Simulation summary

* Cu2 O3 Pb1 (Pmmn, orthorhombic): MACE-MPA-0 (machine-learned potential) (remark: doubtful: it relaxed to a cell whose proportions differ from the given one's by over 8%) bulk modulus 41 GPa